First-principles data

orthorhombic BaSc₂Se₄ in Cmcm
functional: r2SCAN+rVV10
Ba 5p electron count per atom (filled states): 6.0
occupied Ba 5p band centre relative to the VBM: -12.42 eV
Sc 3d electron count per atom (filled states): 1.6
Se 4p electron count per atom (filled states): 4.9
occupied Se 4p band centre relative to the VBM: -2.22 eV

Sc2NbGe2 in P4/mbm
functional: r2SCAN meta-GGA
unsigned quadrupole coupling constant (QCC) of Nb: 58.6 MHz
highest zero-field quadrupole resonance frequency of the Nb nuclei: 9.77 MHz
Vzz at the Ge nucleus: 7.31 ×10²¹ V/m²
asymmetry parameter of the electric field gradient at Ge: 0.91
unsigned quadrupole coupling constant (QCC) of Ge: 34.6 MHz
highest zero-field quadrupole resonance frequency of the Ge nuclei: 5.36 MHz

monoclinic ordered Sr₁.₅Ca₀.₅PuN₃ in C2/m
functional: r2SCAN shifted to the HSE06 gap
n(589 nm) at 5° from c: 2.71
nb(589 nm): 2.75
index of refraction at 589 nm approximately perpendicular to the bc-plane: 2.99

orthorhombic Ba₅Ru₃O₁₂ in Pnma
functional: r2SCAN meta-GGA
average atomic basin volume of barium from Bader analysis: 23.8 Å^3
average atomic basin volume of ruthenium from Bader analysis: 9.9 Å^3
average atomic basin volume of oxygen from Bader analysis: 13.9 Å^3

tetragonal ScIr₂Ga in P4/mmm
functional: r2SCAN meta-GGA
Vzz at the Sc nucleus: 1.77 ×10²¹ V/m²
asymmetry parameter of the electric field gradient at Sc: 0.00
unsigned quadrupole coupling constant (QCC) of Sc: 9.42 MHz
highest zero-field quadrupole resonance frequency of the Sc nuclei: 2.02 MHz
Vzz at the Ga nucleus: -3.08 ×10²¹ V/m²
asymmetry parameter of the electric field gradient at Ga: 0.00

triclinic Mg₄Au₂Ga₃ in P-1
functional: r2SCAN meta-GGA
worst-axis resistivity scaling figure of merit ρ0 × λ: 18.8 ×10⁻¹⁶ Ω m²

monoclinic CuBF₄ in P2₁/c
functional: r2SCAN meta-GGA
average atomic basin volume of copper from Bader analysis: 15.1 Å^3
average atomic basin volume of boron from Bader analysis: 1.0 Å^3
average atomic basin volume of fluorine from Bader analysis: 13.8 Å^3

hexagonal Y₅Sn₃C in P6₃/mcm
functional: r2SCAN meta-GGA
dNN(Y–C): 2.51 Å
dNN(Y–Sn): 3.17 Å